Simulation summary

With r²SCAN+U, we obtain for orthorhombic MgVSiO4 (space group Pnma) a theoretical density of 3.73 g/cm^3 and an energy above the lowest-energy combination of other phases of 2 meV atom⁻¹.
With r2SCAN, we obtain for trigonal calcium zinc aluminum germanide (CaZn2Al2Ge2) (space group P-3m1) an intrinsic resistivity at 300 K of 15.7 uOhm cm.
With HSE06, we obtain for LiBaN (space group Pca21) (temperature: 300) a lattice thermal cond. κ_latt ∥ c (T = 300 K, HSE06, Boltzmann eq.) of 1.68 W/(m K).
Calculations on monoclinic Cu2ZrTe2Se (space group C2/m) with r2SCAN yield a magnetization M of 0.00 μB/atom.